First-principles data

## PbSi3C4 in #156, [11-20] axis strained by +1.5%, remaining dimensions unchanged
PBE results
mean nearest-neighbour (NN) spacing: 1.928 Å
smallest first-neighbour distance of lead: 2.156 Å
maximum distance from Pb to its first-shell neighbors: 2.327 Å

## SnO2 in #180, same cell size and shape as TiO2
PBE results
mean nearest-neighbour (NN) spacing: 1.919 Å
average distance from the Sn site to its 4 nearest neighbors: 1.919 Å

## PbZrO3 in P4mm, on the lattice of PbTiO3
PBEsol results
mean nearest-neighbour (NN) spacing: 2.063 Å
average distance from the Zr site to its 5 nearest neighbors: 1.980 Å

## Fe3CoS2Se2 in #6, [100] axis strained by -3%, remaining dimensions unchanged
PBEsol results
mean nearest-neighbour (NN) spacing: 2.186 Å
smallest first-neighbour distance of cobalt: 2.183 Å
maximum distance from Co to its first-shell neighbors: 2.534 Å

## Ga5AlSb6 in #8, +5.4% shear deformation between [010] and [100]
PBEsol results
mean nearest-neighbour (NN) spacing: 2.640 Å
smallest first-neighbour distance of aluminum: 2.651 Å
maximum distance from Al to its first-shell neighbors: 2.672 Å

## GeSiO4 in P21, +1.5% shear strain between [001] and [010]
PBE results
mean nearest-neighbour (NN) spacing: 1.673 Å
smallest first-neighbour distance of germanium: 1.753 Å
maximum distance from Ge to its first-shell neighbors: 1.770 Å

## Cr2O3 in R-3c, +2% biaxial strain in the (10-10) plane, other dimensions held
r2SCAN results
mean nearest-neighbour (NN) spacing: 1.991 Å
smallest first-neighbour distance of oxygen: 1.990 Å
maximum distance from O to its first-shell neighbors: 2.043 Å

## LaBiAl2O6 in #225, same cell size and shape as LaLuAl2O6
PBEsol results
mean nearest-neighbour (NN) spacing: 2.013 Å
average distance from the Bi site to its 12 nearest neighbors: 2.629 Å